compound & system & functional & remark & result \\
\hline
α-cristobalite SiO2(101) with 4.9 NH2 per nm² & band of the antisymmetric N-H stretch of hydrogen-bonded NH2 bonded to Si (one mode per cell) at the reacting site after the step N-H* + Hf(NEtMe)4 → N-Hf(NEtMe)3* + HNEtMe, 1.6 nm² cell & r²SCAN+rVV10 & one of several forms of this termination; the product may have lower forms & mean length of the bonds involved in the stretch 1.014 Å; interatomic force constant along the bond axis, from the Cartesian Hessian 40.8 eV/Å²; H···N hydrogen-bond length 2.30 Å \\
otherwise H-terminated Si(110) & band of the Ge-H stretch of GeH3 bonded to Si (one mode per cell) at the reacting site after the step GeH4(g) → GeH3* + H* (at two bonded surface atoms (bare Si and bare Si)), 1.3 nm² cell & DFT (PBEsol) & the product may have lower forms & mean length of the bonds involved in the stretch 1.533 Å \\